Task: estimate the r²SCAN result for a (1 0 1)-oriented surface of LaAl4 in I4/mmm, tetragonal (outermost layer La, subsurface Al and, on the other side, outermost layer Al, subsurface Al and Al).
Answer: mean surface energy 1.06 J/m² and mean tensile surface stress averaged over directions 0.8 N/m

Task: estimate the r²SCAN result for a (0 0 1)-oriented surface of Ag2Mn3V3O12 in C2/c, monoclinic (outermost layer Ag, subsurface O and, on the other side, outermost layer O, subsurface O and MnVO).
Answer: mean surface energy 0.83 J/m² and mean tensile surface stress averaged over directions 1.3 N/m

Task: estimate the r²SCAN result for a (01-15)-oriented surface of BaNi4O8 in R-3m, rhombohedral (outermost layer half a plane of O, subsurface 2 Ni and, on the other side, outermost layer half a plane of O, subsurface 2 O and BaNi2).
Answer: mean surface energy 0.95 J/m² and mean tensile surface stress averaged over directions 0.6 N/m

Q: What does r²SCAN give for a (0 0 1)-oriented surface of YFeRh4Ga2 in P4/mmm, tetragonal (outermost layer 2 Rh, subsurface FeGa and, on the other side, outermost layer YGa, subsurface 2 Rh)?
A: The mean surface energy is 1.74 J/m² and the mean tensile surface stress averaged over directions is 2.9 N/m.

Q: What does r²SCAN give for the (100) surface of Cu2TiAl in Fm-3m (ending in 2 Cu over TiAl and, on the other side, ending in TiAl over 2 Cu)?
A: The mean surface energy is 2.14 J/m² and the mean tensile surface stress averaged over directions is 3.2 N/m.

Task: estimate the r²SCAN result for a (1 0 0)-oriented surface of antiperovskite Y3InC (outermost layer YIn, subsurface Y2C and, on the other side, outermost layer Y2C, subsurface YIn).
Answer: mean surface energy 1.25 J/m² and mean tensile surface stress averaged over directions 0.9 N/m

Task: estimate the r2SCAN+U result for the (011) surface of Ag2NiGaF7 in Imma (ending in Ag (out of AgNi2Ga) over 3 F and, on the other side, ending in F over 2 F, Ni2Ga (out of AgNi2Ga) and 2 F).
Answer: mean surface energy 0.64 J/m², filled surface states above valence top 0.17 eV and mean tensile surface stress averaged over directions 0.8 N/m

Task: estimate the r²SCAN result for a (0 0 1)-oriented surface of Ti8N5 in P-4m2, tetragonal (outermost layer Ti, subsurface 2 N and, on the other side, outermost layer Ti2N, subsurface Ti and N).
Answer: mean surface energy 1.82 J/m² and mean tensile surface stress averaged over directions 4.9 N/m